AlSi5Mo2Ru4 (I4/mmm)
functional: PET-OMAD-S (machine-learned potential)
remark: without LO-TO splitting
highest zone-center phonon: 424 cm⁻¹